Relaxed structures from a DFT study of atomic H adsorbed on Al/Co-terminated CoAl(110) precovered with 3.3 I per nm²

They can include metastable forms and reference structures, such as a clean host or a free molecule. Learned potentials proposed many of the starting structures, and made any amorphous part.

A slab (Al32Co32HI3), relaxed in rev-vdW-DF2 with the first 32 atoms held:
68
Lattice="9.8332 0 0 -3.2777 9.2708 0 0 0 22.5" pbc="T T F"
Al 0 0 6
Co 2.458 0 6
Al 4.917 0 6
Co 7.375 0 6
Co -0.819 2.318 6
Al 1.639 2.318 6
Co 4.097 2.318 6
Al 6.555 2.318 6
Al -1.639 4.635 6
Co 0.819 4.635 6
Al 3.278 4.635 6
Co 5.736 4.635 6
Co -2.458 6.953 6
Al 0 6.953 6
Co 2.458 6.953 6
Al 4.917 6.953 6
Co 0.819 1.159 8.007
Al 3.278 1.159 8.007
Co 5.736 1.159 8.007
Al 8.194 1.159 8.007
Al 0 3.477 8.007
Co 2.458 3.477 8.007
Al 4.917 3.477 8.007
Co 7.375 3.477 8.007
Co -0.819 5.794 8.007
Al 1.639 5.794 8.007
Co 4.097 5.794 8.007
Al 6.555 5.794 8.007
Al -1.639 8.112 8.007
Co 0.819 8.112 8.007
Al 3.278 8.112 8.007
Co 5.736 8.112 8.007
Al -0.001 0 10.011
Co 2.458 0.003 10.004
Al 4.916 0 10.013
Co -0.818 2.319 10.003
Al 1.641 2.321 10.032
Co 4.103 2.317 9.999
Al 6.552 2.32 10.045
Al -1.639 4.636 10.013
Co 0.815 4.642 9.998
Al 3.278 4.635 9.975
Co 5.739 4.63 9.999
Al 0.001 6.952 10.043
Co 2.45 6.955 9.998
Al 4.914 6.95 10.032
Co 7.372 6.952 10.004
Co 4.096 9.269 10.003
Co 0.781 1.105 11.994
Co 5.696 1.096 11.996
Al 8.12 1.211 12.049
Co 7.42 3.535 11.996
Co 2.528 3.573 11.95
Co -0.866 5.737 11.996
Co 4.03 5.696 11.95
Co 0.858 8.175 11.996
Co 5.774 8.166 11.994
Al 3.204 1.233 12.061
Al 0.093 3.431 12.058
Al 4.975 3.436 12.099
Al 1.577 5.838 12.087
Al 6.461 5.838 12.061
Al 3.351 8.04 12.058
Al -1.567 8.061 12.05
H 3.091 4.767 13.016
I 9.819 0.011 14.229
I -1.624 4.627 14.242
I 1.652 9.26 14.242

A slab (Al32Co32HI3), relaxed in rev-vdW-DF2 with the first 32 atoms held:
68
Lattice="9.8332 0 0 -3.2777 9.2708 0 0 0 22.5" pbc="T T F"
Al 0 0 6
Co 2.458 0 6
Al 4.917 0 6
Co 7.375 0 6
Co -0.819 2.318 6
Al 1.639 2.318 6
Co 4.097 2.318 6
Al 6.555 2.318 6
Al -1.639 4.635 6
Co 0.819 4.635 6
Al 3.278 4.635 6
Co 5.736 4.635 6
Co -2.458 6.953 6
Al 0 6.953 6
Co 2.458 6.953 6
Al 4.917 6.953 6
Co 0.819 1.159 8.007
Al 3.278 1.159 8.007
Co 5.736 1.159 8.007
Al 8.194 1.159 8.007
Al 0 3.477 8.007
Co 2.458 3.477 8.007
Al 4.917 3.477 8.007
Co 7.375 3.477 8.007
Co -0.819 5.794 8.007
Al 1.639 5.794 8.007
Co 4.097 5.794 8.007
Al 6.555 5.794 8.007
Al -1.639 8.112 8.007
Co 0.819 8.112 8.007
Al 3.278 8.112 8.007
Co 5.736 8.112 8.007
Co 2.457 -0.001 10.003
Co 7.369 0.001 9.999
Al 1.639 2.318 10.011
Co 4.097 2.32 10.003
Al 6.556 2.317 10.013
Co 9.013 2.315 10.005
Al -1.64 4.636 10.043
Co 0.822 4.637 10.005
Al 3.28 4.639 10.032
Co 5.744 4.634 9.999
Co -2.454 6.946 9.999
Al 0 6.953 10.013
Co 2.455 6.958 9.999
Al 4.916 6.953 9.976
Al 1.642 9.269 10.045
Al 6.553 9.267 10.032
Al 3.35 1.108 12.049
Co 0.857 1.213 11.995
Co 5.774 1.223 11.996
Co 2.42 3.423 11.995
Co 7.334 3.415 11.996
Al -0.073 3.528 12.05
Co -0.775 5.853 11.996
Co 4.163 5.894 11.951
Co 5.664 8.017 11.951
Co 0.771 8.055 11.996
Al 8.267 1.085 12.061
Al 4.843 3.55 12.057
Al 1.732 5.75 12.061
Al 6.616 5.752 12.089
Al -1.733 8.157 12.057
Al 3.218 8.154 12.096
H 5.117 6.811 13.014
I 1.64 2.317 14.229
I 6.554 2.319 14.242
I -0.002 6.955 14.242

A slab (Al32Co32HI3), relaxed in rev-vdW-DF2 with the first 32 atoms held:
68
Lattice="9.8332 0 0 -3.2777 9.2708 0 0 0 22.5" pbc="T T F"
Al 0 0 6
Co 2.458 0 6
Al 4.917 0 6
Co 7.375 0 6
Co -0.819 2.318 6
Al 1.639 2.318 6
Co 4.097 2.318 6
Al 6.555 2.318 6
Al -1.639 4.635 6
Co 0.819 4.635 6
Al 3.278 4.635 6
Co 5.736 4.635 6
Co -2.458 6.953 6
Al 0 6.953 6
Co 2.458 6.953 6
Al 4.917 6.953 6
Co 0.819 1.159 8.007
Al 3.278 1.159 8.007
Co 5.736 1.159 8.007
Al 8.194 1.159 8.007
Al 0 3.477 8.007
Co 2.458 3.477 8.007
Al 4.917 3.477 8.007
Co 7.375 3.477 8.007
Co -0.819 5.794 8.007
Al 1.639 5.794 8.007
Co 4.097 5.794 8.007
Al 6.555 5.794 8.007
Al -1.639 8.112 8.007
Co 0.819 8.112 8.007
Al 3.278 8.112 8.007
Co 5.736 8.112 8.007
Al 4.917 -0.001 10.043
Co 7.367 0.002 9.998
Al 1.639 2.318 10.012
Co 4.097 2.32 10.005
Al 6.555 2.318 10.013
Co 9.013 2.316 10.003
Co 0.821 4.636 10.004
Al 3.279 4.639 10.032
Co 5.742 4.635 9.999
Al 8.191 4.638 10.045
Co -2.455 6.948 9.999
Al 0 6.953 10.013
Co 2.454 6.96 9.999
Al 4.917 6.953 9.976
Co -0.822 9.27 10.004
Al 6.552 9.268 10.032
Al 3.35 1.108 12.05
Co 0.857 1.213 11.995
Co 5.776 1.22 11.997
Co 2.42 3.423 11.995
Co 7.337 3.413 11.996
Al -0.073 3.528 12.049
Co -0.774 5.853 11.997
Co 4.168 5.89 11.95
Co 5.669 8.013 11.951
Co 0.773 8.055 11.996
Al 8.267 1.086 12.057
Al 4.843 3.55 12.062
Al 1.732 5.749 12.058
Al 6.614 5.753 12.097
Al -1.732 8.156 12.061
Al 3.217 8.155 12.088
H 4.72 7.09 13.015
I 1.635 2.322 14.229
I 6.553 2.319 14.242
I 0.016 6.944 14.242

A slab (Al32Co32HI3), relaxed in rev-vdW-DF2 with the first 32 atoms held:
68
Lattice="9.8332 0 0 -3.2777 9.2708 0 0 0 22.5" pbc="T T F"
Al 0 0 6
Co 2.458 0 6
Al 4.917 0 6
Co 7.375 0 6
Co -0.819 2.318 6
Al 1.639 2.318 6
Co 4.097 2.318 6
Al 6.555 2.318 6
Al -1.639 4.635 6
Co 0.819 4.635 6
Al 3.278 4.635 6
Co 5.736 4.635 6
Co -2.458 6.953 6
Al 0 6.953 6
Co 2.458 6.953 6
Al 4.917 6.953 6
Co 0.819 1.159 8.007
Al 3.278 1.159 8.007
Co 5.736 1.159 8.007
Al 8.194 1.159 8.007
Al 0 3.477 8.007
Co 2.458 3.477 8.007
Al 4.917 3.477 8.007
Co 7.375 3.477 8.007
Co -0.819 5.794 8.007
Al 1.639 5.794 8.007
Co 4.097 5.794 8.007
Al 6.555 5.794 8.007
Al -1.639 8.112 8.007
Co 0.819 8.112 8.007
Al 3.278 8.112 8.007
Co 5.736 8.112 8.007
Al 0 0 10.003
Co 7.368 0.007 9.997
Al 1.633 2.309 10.018
Co 4.092 2.316 10.005
Al 6.548 2.324 10.012
Co 9.013 2.317 10.01
Co 0.819 4.63 10.006
Al 3.279 4.637 10.02
Co 5.744 4.636 9.997
Co -2.45 6.949 9.997
Al 0.008 6.948 10.013
Co 2.456 6.96 9.997
Al 4.922 6.961 9.994
Co -0.82 9.269 10.009
Al 1.648 9.264 10.049
Al 8.185 4.642 10.05
Co 4.146 5.862 11.925
Al 8.21 1.128 12.024
Co 0.823 1.164 12.045
Co 5.759 1.221 11.997
Co 2.413 3.414 11.991
Co 7.321 3.438 12.003
Co -0.769 5.838 11.999
Co 0.801 8.049 12.003
Al -1.674 8.118 12.026
Co 5.737 8.112 11.958
Al 3.345 1.101 12.054
Al -0.076 3.521 12.054
Al 4.845 3.543 12.051
Al 1.725 5.749 12.051
Al 6.577 5.798 12.135
Al 3.275 8.133 12.134
H 6.479 9.259 12.92
I 6.6 2.274 14.247
I 1.69 2.365 14.25
I -0.047 6.982 14.248

A slab (Al32Co32HI3), relaxed in rev-vdW-DF2 with the first 32 atoms held:
68
Lattice="9.8332 0 0 -3.2777 9.2708 0 0 0 22.5" pbc="T T F"
Al 0 0 6
Co 2.458 0 6
Al 4.917 0 6
Co 7.375 0 6
Co -0.819 2.318 6
Al 1.639 2.318 6
Co 4.097 2.318 6
Al 6.555 2.318 6
Al -1.639 4.635 6
Co 0.819 4.635 6
Al 3.278 4.635 6
Co 5.736 4.635 6
Co -2.458 6.953 6
Al 0 6.953 6
Co 2.458 6.953 6
Al 4.917 6.953 6
Co 0.819 1.159 8.007
Al 3.278 1.159 8.007
Co 5.736 1.159 8.007
Al 8.194 1.159 8.007
Al 0 3.477 8.007
Co 2.458 3.477 8.007
Al 4.917 3.477 8.007
Co 7.375 3.477 8.007
Co -0.819 5.794 8.007
Al 1.639 5.794 8.007
Co 4.097 5.794 8.007
Al 6.555 5.794 8.007
Al -1.639 8.112 8.007
Co 0.819 8.112 8.007
Al 3.278 8.112 8.007
Co 5.736 8.112 8.007
Al -0.001 0 10.02
Al 4.908 0.006 10.014
Co 7.379 0.002 10.002
Al 1.642 2.323 9.999
Co 4.106 2.316 9.999
Co 9.008 2.322 9.999
Al -1.63 4.63 10.013
Co 0.814 4.645 9.998
Al 3.281 4.638 10.009
Co 5.731 4.627 10.006
Co 2.452 6.945 10.006
Al 4.912 6.947 10.012
Co -2.458 6.958 10.002
Al -0.007 6.959 10.049
Co -0.813 9.268 9.999
Al 6.561 2.313 10.051
Co 0.824 1.165 11.923
Co 2.495 3.523 11.95
Co 5.714 1.106 12.003
Co 7.412 3.52 12.006
Co -0.862 5.757 12.001
Al 6.55 5.79 11.991
Al 3.276 8.105 11.991
Co 5.713 8.08 11.998
Co 0.848 8.161 12.006
Al 3.214 1.221 12.092
Al 8.197 1.172 12.09
Al 0.081 3.438 12.089
Al 4.953 3.433 12.077
Al 1.581 5.815 12.07
Co 4.093 5.786 12.055
Al -1.627 8.12 12.09
H 3.099 4.7 12.946
I 4.885 0.036 14.243
I -1.58 4.612 14.241
I 4.977 7.013 14.239
